Calculated properties

transition-state theory on optB88-vdW//r2SCAN+rVV10 (no better than guessing on published processes) gives the initial uptake of bis(ethylbenzene)molybdenum after the inhibitor acetylacetone (enol) (100 Pa; a layer with a one-molecule gap in each cell wherever it stays) on bare Mo(110) versus amorphous SiO2 with 4.1 OH per nm² (precursor at 10 Pa) (remark: r2SCAN+rVV10 missed its lab check on sticking probabilities; first steps on ideal surfaces, not a film's selectivity; one patch of a glass that a learned potential made; the limits are for a further step that takes 1 s or no time; the slab has a lower form; this approach missed its lab check on selectivity; uptake on Mo(110) may be too high; uptake on SiO2 is rough) a lower limit of log_10[R$_{uptake}$(Mo(110))/R$_{uptake}$(SiO$_2$)] at 150 °C of -2.7, a lower limit of log_10[R$_{uptake}$(Mo(110))/R$_{uptake}$(SiO$_2$)] at 250 °C of -1.3, a lower limit of log_10[R$_{uptake}$(Mo(110))/R$_{uptake}$(SiO$_2$)] at 350 °C of -1.1, an upper limit of log10 of the uptake rate on Mo(110) over that on SiO$_2$ at 150 °C of 0.5, an upper limit of log10 of the uptake rate on Mo(110) over that on SiO$_2$ at 250 °C of 3.0 and an upper limit of log10 of the uptake rate on Mo(110) over that on SiO$_2$ at 350 °C of 4.7.